Simulation summary

When BSe in P-3m1 is calculated with rev-vdW-DF2, the formation energy from the elements is -0.16 eV/atom.